compound & case & method & remark & mean energy of the minority-spin W d level in the conduction band (above the valence band edge) [eV] & bottom of the minority-spin W d level in the conduction band (above the valence band edge) [eV] & top of the minority-spin W d level in the conduction band (above the valence band edge) [eV] & occupation of the minority-spin W d state in the CB [%] & share on W of the minority-spin W d level in the conduction band [%] \\
\hline
InGaZnO4 (space group R3m) doped with 1.4×10²¹ cm⁻³ W on 11.1% of the In sites & crystalline, separate Ga and Zn layers, periodic dopants (q = 0, site sym. m), undoped r2SCAN cell, w/o SOC & r2SCAN & not checked against measurements; its carriers are neither clearly free nor bound & 4.69 & 4.27 & 5.29 & 0.0 & 55 \\
SnO2 (P42/mnm) with W on 6.25% of the Sn sites (1.7×10²¹ cm⁻³) & periodic array of neutral dopants, at the undoped r2SCAN lattice, no spin-orbit coupling & TASK on r²SCAN geometries & not checked against measurements; dopant states pin the Fermi level, so the carrier count is an estimate & 5.47 & 4.80 & 5.99 & 0.0 & 62 \\